DFT results

ZrMn6GaGe5 [P-6m2] by r2SCAN (remark: metallic, and in good metals electrons carry most of the heat) -> bulk over shear modulus 1.38, longitudinal sound speed 5.96 km/s, transverse sound speed 3.62 km/s, mean sound speed 4.00 km/s, Debye temperature 491 K, minimum lattice thermal conductivity 1.3 W/(m K)
Hf3TiO8 [P-1] by HSE06 -> theoretical least direct gap 4.65 eV, theoretical band gap with spin-orbit coupling 4.59 eV, theoretical least direct gap with spin-orbit coupling 4.65 eV
Mg3Sb2 [R-3c] by r2SCAN+rVV10 -> nearest neighbours (Mg–Sb) 2.83 Å
SrSnAs [P4/nmm] by r2SCAN+rVV10 -> mean interband ε2 from 800 to 2500 nm 4.9
Ag2CdGaF8 [P2/m] by r2SCAN -> mean Bader basin volume (Ag) 17.1 Å³, mean Bader basin volume (Cd) 15.5 Å³, mean Bader basin volume (Ga) 6.6 Å³, mean Bader basin volume (F) 14.4 Å³
KBaNpO4 [I4mm] by r2SCAN shifted to the HSE06 gap -> onset of direct absorption at 1 per μm 3.24 eV, theoretical onset above band gap 0.64 eV, onset of direct absorption at 10 per μm 5.59 eV, direct absorption at 589 nm 0.00 per μm, efficiency of an ideal solar cell 0.5 μm thick by direct absorption 1.9 %
Y6SnP2Te3 [C2/m] by r2SCAN+rVV10 -> mean Bader charge (Y) 1.73 e, mean Bader charge (Sn) -1.96 e, mean Bader charge (P) -2.07 e, mean Bader charge (Te) -1.43 e
CaLaRu2Ge2 [P4mm] by r2SCAN -> unscreened plasma energy of free electrons 2.65 eV, lowest plasmon 14.28 eV, sunlight absorbed by an opaque piece 51 %, daylight through a 10 nm film 28 %, width of hyperbolic range 0.00 eV, mean interband ε2 from 800 to 2500 nm 19
CsCrSnSe4 [Pm] by HSE06 -> theoretical band gap 1.10 eV
TbCr2Si2 [I4/mmm] by r2SCAN -> volume 17.0 Å³/atom
K2Li2ThTe4 [C2/m] by r2SCAN+rVV10 shifted to the HSE06 gap -> theoretical onset above band gap 0.16 eV, onset of direct absorption at 10 per μm 2.97 eV, direct absorption at 589 nm 0.35 per μm, efficiency of an ideal solar cell 0.5 μm thick by direct absorption 18.1 %
Zr2NiGa2 [C2/m] by r2SCAN -> electrons per atom (filled shells, Ga 4p) 2.5, band centre from the Fermi level (filled shells, Ga 4p) -2.49 eV
Y3Pt4In2 [C2/m] by r2SCAN -> electrons per atom (filled shells, Y 4d) 1.9, band centre from the Fermi level (filled shells, Y 4d) -2.79 eV, electrons per atom (filled shells, Pt 5d) 9.0, band centre from the Fermi level (filled shells, Pt 5d) -3.45 eV, electrons per atom (filled shells, In 5s) 1.2, band centre from the Fermi level (filled shells, In 5s) -6.32 eV
La3Hf [I4/mmm] by r2SCAN -> shear modulus 21.3 GPa, Young's modulus 53.6 GPa, Poisson ratio 0.26, density 7.78 g/cm³, hydrostatic bulk modulus 36.3 GPa, universal anisotropy index 0.59
AgSnGeO5 [C2/c], Sn-119 Mossbauer data by r2SCAN -> isomer shift against CaSnO3 or SnO2 (Sn) 0.01 mm/s, quadrupole splitting (Sn) -0.48 mm/s, field gradient Vzz (Sn) 5.36 ×10²¹ V/m², field gradient's asymmetry (Sn) 0.66
Ni7GaBi2As2 [I4/mmm] by r2SCAN -> states at the Fermi level 0.37 per eV per atom